First-principles data

r2SCAN+rVV10 predicts that the reaction GeH4(g) + H* → GeH3* + H2(g) (exchange with a surface group; the molecule's Ge atom gives one of its own H atoms to the leaving group, and takes the surface's) at a surface Si atom on hydrogen-terminated Si(111) surface (A = 1.15 nm² per surface cell) (remark: the saddle covers only part of the step) has a change in activation energy on including ZPE, with the adsorbed state as the initial state of -0.12 eV and a zero-point vibrational contribution to the energy of the activated complex, relative to the separated reactants of -0.09 eV.
r2SCAN+rVV10 predicts that the reaction O-SiH(NMe2)2* → O-SiH2(NMe2)* + MeN=CH2 (β-hydride elimination; following O-H* + SiH(NMe2)3 → O-SiH(NMe2)2* + HNMe2; the grafted Si is bonded to one O of the surface) on amorphous SiO2 with 4.1 OH per nm² (1.45 nm² cell) (remark: one patch of a glass that a learned potential made) has a zero-point energy correction to the activation energy of -0.08 eV and a ZPE(separated products) − ZPE(initial state) of -0.19 eV.